Compound & Symmetry & Case & Method & Remark & Highest-frequency Γ mode without LO–TO splitting [cm⁻¹] \\
\hline
As4Se3 & Pnma & - & HSE06+D3(BJ) & without LO-TO splitting & 295 \\
AgBiF4 & I41/amd & - & HSE12s & without LO-TO splitting & 429 \\
In6N5As & P31m & - & DFT (PBEsol) & without LO-TO splitting & 554 \\
B4P3Sb & P3m1 & +1% uniaxial strain along [1-100], other dimensions held & r2SCAN meta-GGA & without LO-TO splitting & 793 \\